DFT results

[TM] InRh4Hf3 (R-3m), neutral Hf(Rh) defect (8-fold site), pure-element reservoirs, 32-atom supercell (remark: doubtful: it includes the strain energy of another functional's geometry): formation enthalpy = 2.52 eV
[r2SCAN] SnPd5Ge (P4/mmm), neutral V(Pd) defect (12-fold site), pure-element reservoirs, 28-atom supercell: formation enthalpy = 1.17 eV
[optPBE-vdW] Ge3As2P (C2/m), neutral O interstitial, 36-atom cell, from the pure elements (remark: doubtful: it includes the strain energy of another functional's geometry): formation enthalpy = -1.94 eV
[mBEEF] Ni6RhFe (P-6m2), neutral Rh(Ni) defect (site 2 of 2), pure-element reservoirs, 24-atom supercell (remark: doubtful: it includes the strain energy of another functional's geometry): formation enthalpy = 0.09 eV
[r2SCAN-L] Au3Na2KAs2 (R-3m), neutral V(K) defect, pure-element reservoirs, 32-atom supercell (remark: doubtful: it includes the strain energy of another functional's geometry): formation enthalpy = 1.82 eV
[PBEsol] Al2CaSi2 (P63/mmc), neutral V(Si) defect, pure-element reservoirs, 30-atom supercell: formation enthalpy = 1.55 eV
[HSE06] Ti2WSi2C5 (R3m), neutral V(Si) defect (site 1 of 2), pure-element reservoirs, 40-atom supercell (remark: doubtful: it includes the strain energy of another functional's geometry): formation enthalpy = 6.47 eV
[BEEF-vdW] AlIn6As5Sb2 (P1), neutral In(i) defect, pure-element reservoirs, 28-atom supercell (remark: doubtful: it includes the strain energy of another functional's geometry): formation enthalpy = 2.76 eV
[r2SCAN+SOC] AgAuBaGe2 (I-4m2), neutral Au(i) defect, pure-element reservoirs, 25-atom supercell (remark: doubtful: it includes the strain energy of another functional's geometry): formation enthalpy = 1.70 eV
[r2SCAN] MoFeRh14 (P4/mmm), neutral Fe-on-Rh antisite (site 4 of 5), 32-atom cell, from the pure elements (remark: doubtful): formation enthalpy = 0.22 eV
[HSE06] AgIr3Sc4 (R-3m), neutral Ir(Ag) defect, pure-element reservoirs, 32-atom supercell (remark: doubtful: it includes the strain energy of another functional's geometry): formation enthalpy = -1.79 eV
[HSE06+D3(BJ)] VMoS2Se2 (Pm), neutral Vac(Se) defect (site 1 of 4), pure-element reservoirs, 24-atom supercell (remark: doubtful: it includes the strain energy of another functional's geometry): formation enthalpy = 2.57 eV